Simulation summary

compound; symmetry; system; theory; remark; result
Rh(acac)3(ads) → Rh(CH3C(O)CHC(CH2)O)(acac)2(ads) + H(ads) on C2H5-precovered Rh(111) (3.2 C2H5/nm²); -; 1.57 nm² cell, acac: acetylacetonate; r2SCAN+rVV10//rev-vdW-DF2; "the same calculation in rev-vdW-DF2 missed its lab check on clean surfaces' barriers; any barrier to entering the layer is left out; the slab's lower magnetic state isn't used"; E_TS relative to the gas-phase reactant -2.03 eV
hydroxylated ZnO (wurtzite) (0001), 5.6 bridging OH/nm^2; -; reaction OH* + AcOH → OAc* + H2O (surface group's replacement), 1.08 nm² surface cell; r2SCAN+rVV10; "the polar slab has an unscreened field; the product isn't quite the equation's"; Zn-O bond length of the newly formed bond in the product 1.98 angstrom
Al7BN8; Cm, monoclinic; Pd atom occupying an Al lattice site (Pd_Al), atomically ordered alloy, substitution at the 4b Wyckoff site, 4 neighbouring N atoms, average site–N distance 1.90 Å; HSE06; "less sure for a partly filled d or f shell; the host's gap may be too narrow"; "double acceptor level (-2/-1) above E_v 2.98 eV; double acceptor level (-2/-1) below E_c 2.07 eV; triple acceptor level (-3/-2) above E_v 3.62 eV; triple acceptor level (-3/-2) below E_c 1.42 eV"
monoclinic P21/c Hf0.5Zr0.5O2; -; in-plane cell vectors of the polar phase's (011) plane scaled by -2% biaxial strain, own orientation of lowest energy, one special quasi-random Hf16Zr16O64 cell; r2SCAN+rVV10; not checked against measurements; relative energy (polar Pca2_1 film = 0) -34.4 meV per formula unit
gas-phase ligand-exchange TS for WBr5 + BCl3 → WBr4Cl + BBrCl2; -; 2S+1 = 2, step 1 of a 2-step path; ωB97X-D3(BJ); -; "B-Br bond distance (bond that forms during the reaction) 2.71 angstrom; boron-bromine bond order from Mayer analysis for the bond that the reaction forms 0.23"
structurally rearranged model of a-Si3N4 with F and NH species; -; one impact of a neutral 35 eV Ar atom, incident along the surface normal, aim point 0.1 Å from the topmost Si, trajectory 0.69 Å from F (0.6 Å above the top) and 0.10 Å from Si (0.8 Å below the top), T = 0 K, depth measured down from the topmost host atom (negative above); r2SCAN molecular dynamics; "one trajectory, not a mean; a learned potential made the glass"; "nearest-neighbor distance of the projectile at t = 1 fs 3.21 angstrom; nearest-neighbor distance of the projectile at t = 6 fs 2.58 angstrom; nearest-neighbor distance of the projectile at t = 11 fs 1.98 angstrom; nearest-neighbor distance of the projectile at t = 16.5 fs 1.54 angstrom; nearest-neighbor distance of the projectile at t = 17.7 fs 1.52 angstrom; nearest-neighbor distance of the projectile at t = 23.9 fs 1.93 angstrom"
MgZn7Se8; F-43m; Y on Zn's site, an ordered alloy, on the 4b site with 4 Se neighbours at a mean 2.47 Å, with the pure elements as reservoirs; r2SCAN with HSE06 band edges; not checked against measurements; "defect formation enthalpy with the Fermi energy at midgap -2.05 eV; defect charge state q (E_F at midgap) 1 e"
a Si dangling bond (backed by three Si) near the interface of HfO2 on Si(001); -; 0.6 Å into the Si from interface 1, the upper (001) face of Si against HfO2, total charge 0, reaction: Si-H + NH3 → Si-NH2 + H2; HISS + transition-state theory with a kT/h prefactor; "one path at one site in one model; the bonds that change differ from those named; not checked against measurements"; "decadic logarithm of the forward rate constant in 1/s, corrected for zero-point energy, at 125 °C 9.9; decadic logarithm of the forward rate constant in 1/s, corrected for zero-point energy, at 400 °C 11.3; log10 k_r (s⁻¹, ZPE-corrected, T = 125 °C) 4.9; log10 k_r (s⁻¹, ZPE-corrected, T = 400 °C) 8.4"
beta-Ga2O3 (010) (clean surface); -; "surface Ga atom (bonded to 5 O, and to F of the adsorbate; 1.6 Å below the adsorbate-free surface's top heavy atom) beside reacted NF3 (split into NO (with O from the slab, with no bond to the surface) and 3 × F (on Ga)), 0.73 nm⁻² coverage"; HSE06 ΔSCF on r2SCAN+rVV10 geometries; "its lab check passed, but had no case like this; the surface is metastable, as it has a lower form; other products may be lower"; Ga 2p3/2 binding energy shift relative to the substrate peak 0.57 eV
CMo2; Pbcn, orthorhombic; Cr hopping between interstitial positions, setting with a shortest and b longest; r²SCAN; -; "Bader charge on Cr at the saddle point 0.38 e; Cr magnetic moment at the saddle point 0 μ_B; saddle-point relaxation volume 14.3 Å3; minimum Cr-Mo distance at the transition state 2.13 angstrom; minimum Cr-C distance at the transition state 2.15 angstrom"
(100)-oriented Si0.5Ge0.5 with a 2×1 surface whose dimer atoms each carry one Cl; -; "etch step (*Ge)(*Si)GeCl2 + H(g) → (*Si)GeHCl2 + *Ge• (H• breaking the Ge-Ge back bond; once the site has reacted with 1 Cl2), at a site with one Ge that starts bonded to Cl at 2.18, Cl at 2.27, Si at 2.44 and Ge at 2.52 Å, whose 2.52 Å bond breaks, 1.22 nm² cell"; RPBE//r2SCAN+rVV10; "not checked against measurements; includes the strain of a crowded layer; one random arrangement of the alloy"; "adsorption energy of the pre-reaction complex (negative if exothermic) 0.07 eV; reaction energy from separated reactants to product at the most favorable site found -1.62 eV"
α-cristobalite SiO2(101) with 4.9 single silanols per nm²; -; "C atom (in C10H28GeO2SbSi2; bonded to 2 H, O and C; one of 2 alike) of the adsorbed product of the step O-Ge(OEt)3* + Sb(SiMe3)3 → O-Ge(OEt)2(Sb(SiMe3)2)* + SiMe3(OEt) (earlier: Ge(OEt)4 binds at O-H and loses OEt as EtOH), coverage 0.61 per nm²"; r2SCAN ΔSCF on r2SCAN+rVV10 geometries; "not checked against measurements; the product may have lower forms; less sure, as electrons probably drifted into a level that the hole pulls down"; "core-level C 1s binding-energy shift (relative to C bonded to 2 H, O and C in gaseous Ge(OEt)4) 0.09 eV; final-state (screening) part of the C 1s shift (relative to C bonded to 2 H, O and C in gaseous Ge(OEt)4) -0.81 eV"
indium gallium oxide (amorphous, 3 In per 1 Ga); -; O atom (bonded to 3 In and 1 Ga at 1.86 to 2.33 Å), defect-free, melt-quenched sample 7; r2SCAN with semicore states; "such values missed their lab check; a learned potential made the glass"; ¹⁷O NMR quadrupolar coupling parameter C_Q -2.15 MHz
θ-Al2O3; C2/m; interstitial Ta, in the lowest form on its migration path; r²SCAN; "a rival form or path lies close; not checked against measurements"; "Ω_rel for q = +2 with E_F at the valence-band maximum 23.0 Å3; trace of the relaxation volume tensor for q = +2, E_F at the CBM 37.4 Å3"
CH3C(N)NCH2O(ads) → CH3C(N)NCH2(ads) + O(ads) on the Cu(111) surface; -; -; r2SCAN+rVV10//rev-vdW-DF2; the same calculation in rev-vdW-DF2 missed its lab check; activation energy from the adsorbed reactant 0.69 eV
ordered In0.25Al0.75As; P-43m, cubic; Ir atom occupying an In lattice site (Ir_In), alloy with an ordered atomic arrangement; r²SCAN; -; "Bader charge on Ir for defect charge state q = +2 -0.18 e; Bader charge on Ir for defect charge state q = +1 -0.19 e"
single Zn adatom on Ge(100)-(2×1):H (1 H per Ge dimer atom); -; -; PBEsol; the same calculation in r2SCAN+rVV10 missed its lab check on barriers; "ΔE_hop, easy direction 0.236 eV; surface migration energy by the hopping mechanism, second easiest direction 0.261 eV"
MoP; P-6m2; free-standing 0.65 nm thick (11-20) film, 4 atomic layers, with 5.6 Cl atoms/nm² adsorbed in an ordered layer on the top face, 300 K, current along [1-100]; PBEsol + non-self-consistent spin-orbit coupling on rescaled r2SCAN geometries; "not checked against measurements; functionals differ widely on its moments; the adsorbed atoms are so close that they probably repel and overlap"; "ballistic conductance per unit width at E − E_F = -0.2 eV 2.12 G₀/nm; ballistic conductance per unit width at E − E_F = -0.1 eV 2.85 G₀/nm; ballistic conductance per unit width at E − E_F = +0.1 eV 2.93 G₀/nm; ballistic conductance per unit width at E − E_F = +0.2 eV 4.24 G₀/nm"
hexagonal BN; -; Si–N defect pair (Si_B–N_B), at the measured lattice, charge +1, atom: N with 3 N at 1.46 to 1.49 Å, part of the defect; HSE06 ΔSCF on r2SCAN geometries; such values missed their lab check; N 1s core-level binding energy shift from the defect-free crystal 4.65 eV
MoBr4···SiF2 reactant complex on the gas-phase insertion pathway to Mo(SiBrF2)Br3; -; triplet electronic state; ωB97M-V//ωB97X-D3(BJ); not checked against measurements; relative enthalpy ΔH at 298 K (isolated reactants taken as zero) -23.2 kJ/mol
solid Fe(C11H11ClSi) (C11H11ClSi has SMILES C[Si](Cl)(c1ccc[cH-]1)c1ccc[cH-]1); -; molecular crystal, monoclinic Cc, primitive cell with 2 formula units; rev-vdW-DF2; this method missed its lab check on differences between like compounds; ΔZPVE (solid → vapor) -2.3 kJ/mol
a-In–Ga–Zn–O with cation ratio In:Ga:Zn = 3:1:1; -; "Zn atom (with a share of the trapped electrons; neighbours O at 1.98, 2.02 and 2.06 Å; nearest metal In at 2.55 Å; 1.66 Å from the defect) at an O vacancy holding one H (charge -1; as H on metal; the missing O was bonded to 2 In and 2 Zn; nearest metals Zn at 1.7 Å, In at 1.9 Å, Zn at 2.2 Å, In at 2.4 Å and Zn at 3.3 Å)"; LAK ΔSCF on r2SCAN geometries; "not checked against measurements; a learned potential made the glass; it may ionize in a larger cell; metals trap two of the electrons, and in HSE06 such forms are almost never as stable as charge +1; without the cell's charged background, about 0.2 eV higher per unit of positive charge"; Zn 2p XPS binding energy shift vs. the mean over Zn atoms in the defect-free film -0.17 eV
Cl on O's site in amorphous Ga-Zn oxide (Ga:Zn = 1:2); -; Fermi level at the conduction band minimum, against ½Cl2 and ½O2; DD-PBE0; "a learned potential made the glass; not checked against measurements"; std. dev. of formation energy over sites, q = +1 0.37 eV
indium and lutetium co-doped AlN, hexagonal BN-like polymorph with planarity enforced, 8.33% and 8.33% of cation sites respectively; -; zero pressure, one Al40In4Lu4N48 SQS; r²SCAN; not checked against measurements; energy above the wurtzite phase 262.8 meV per formula unit